Calculated properties

Compound; Space group; Theory; Volume per atom [Å3/atom]
F5RbXe; Cmc2_1, No. 36; r²SCAN; 21
Ni3AuSi6; R-3m; r²SCAN; 14
BaSrIn2Ge2; P63/mmc; r²SCAN; 30
Cl2O5Sc2Sr3; I4mm, No. 107; HSE; 19
CoF4Mn; I4_1md, No. 109; r²SCAN+U+rVV10; 12
Ca2MoO6Sr; P-1, No. 2; r²SCAN; 14
SiTiW; P-62m, No. 189; r²SCAN; 15
Ca2O6SrTe; Pc, No. 7; r²SCAN; 13